| crystal | lab value | functional | lattice constant a [Å] | lattice constant c [Å] | density [g/cm³] | mean distance to the nearest neighbour [Å] | shortest distance between two atoms [Å] |
|---|---|---|---|---|---|---|---|
| D1a WNi4 | a = 5.73, c = 3.553 Å (tetragonal b.c., ordered, X-ray diffraction) | r2SCAN | 5.683 | 3.515 | 12.24 | 2.509 | 2.507 |